Simulation summary

r²SCAN+rVV10 gives FeCp2 adsorbed on bare Cu(111) (coverage 1.14 per nm², intact) a shortest bond from adsorbate C to surface Cu of 2.70 angstrom.